{"formula": "NiMo", "sg": "Pm-3m", "xc": "EAM (force field)", "volume [Å³/atom]": 13.7}